DFT results

We ran r²SCAN on CuMgVO4(OH) [P212121] and found that its largest atomic moment is 0.67 μB, its magnetisation is 0.00 T and its lead of parallel spins over the best other order is -1 meV per magnetic atom.

When ordered Ba0.5Sr0.5La2BeO5 [P21] is calculated with HSE06, the calculated band gap is 5.29 eV.

When ordered Ga0.5Al0.5SiAs [P63mc] is calculated with r2SCAN+rVV10, the density is 3.85 g/cm³, the energy above competing phases is 49 meV/atom and the cohesive energy is 4.06 eV/atom.

When HoScS3 [Pnma] is calculated with r²SCAN, the energy of formation is -2.29 eV per atom.

When an InCr2Te4(211) slab [Fd-3m] is calculated with r²SCAN, the surface energy is 0.43 J/m².

When molybdenum pentoxide [Pmmn] is calculated with r2SCAN+U, the largest atomic moment is 0.40 μB, the magnetisation is 0.00 T and the lead of parallel spins over the best other order is -121 meV per magnetic atom.

When Ti4SiN3 [R-3m] is calculated with r²SCAN, the resistivity at 300 K of a square wire 8 nm wide in r2SCAN is 42.6 μΩ cm.

We ran r2SCAN+U on Cs4BiFeO6 [Pmmn] and found that its density is 5.82 g/cm³ and its energy above competing phases is 33 meV/atom.

We ran r2SCAN+rVV10 on the (110) surface of TaIrSi [F-43m] and found that its work function is 4.48 eV.

We ran r²SCAN on CdSb2 [Pna21] and found that its volume is 36.0 Å³ per atom.

When Be12Sn2O15 [P3m1] is calculated with r²SCAN, the density is 4.15 g/cm³, the energy above competing phases is 84 meV/atom and the cohesive energy is 5.94 eV/atom.

We ran optB86b-vdW on SOF2 [P212121] and found that its net moment is 0.00 μB per atom.

We ran r2SCAN+rVV10 on MgCdZn2Te4 [Cm] and found that its volume is 31.2 Å³ per atom.

When Ag3PbGe4P6 [Fmm2] is calculated with r²SCAN, the net moment is 0.00 μB per atom.

We ran r2SCAN, Reuss's bound at 300 K on Al2WN4 [I-42d] and found that its Reuss bulk modulus at 300 K by r2SCAN is 188.0 GPa.

When the (01-15) surface of HfZr [R-3m] is calculated with r2SCAN+D4, the surface energy is 1.75 J/m².

We ran isotropic Eliashberg theory in r2SCAN on CoNiSiP [Pmc21] (spin-orbit: if heavy) and found that its superconducting temperature by isotropic Eliashberg theory in r2SCAN, with any correction for spin-orbit coupling is 0.0 K.

When K3NiH4Br [P4/nmm] (temperature: 300) is calculated with r²SCAN, the lattice thermal conductivity along c at 300 K by the Boltzmann equation in r2SCAN is 0.97 W/(m K).

We ran HSE06 on RhBO3 [R-3c] and found that its calculated least direct gap is 3.28 eV, its calculated band gap with spin-orbit coupling is 3.19 eV, its density is 6.03 g/cm³ and its energy above competing phases is -57 meV/atom.

When a silicon sesquioxide(0001) slab [R-3c] is calculated with r²SCAN, the surface energy is 1.68 J/m².

We ran r²SCAN on Li5Be2B2 [P-3m1] and found that its density is 1.33 g/cm³, its cohesive energy is 2.96 eV/atom and its states at Fermi level is 0.124 per eV per atom.

When B3 aluminum antimonide is calculated with a fit to the RPA's screening (on r2SCAN's bands), the inverse range of the screening is 1.12 Å⁻¹.

When an InTe3(100) slab [Im-3m] is calculated with r2SCAN+rVV10, the work function is 5.17 eV.

When Mg4Zr15O34 [P-1] (temperature: 300) is calculated with Boltzmann equation in the hybrid HSE06, the mean lattice thermal conductivity at 300 K by the Boltzmann equation in HSE06 is 1.93 W/(m K), the lattice thermal conductivity in its worst direction at 300 K by the Boltzmann equation in HSE06 is 1.74 W/(m K), the ratio of the best direction's lattice thermal conductivity to the worst's at 300 K by the Boltzmann equation in HSE06 is 1.19, the mean width of the phonons, as a share of their frequency, at 300 K by the Boltzmann equation in HSE06 is 5.16 % and the share of the lattice thermal conductivity that is tunnelling between modes at 300 K by the Boltzmann equation in HSE06 is 55.83 %.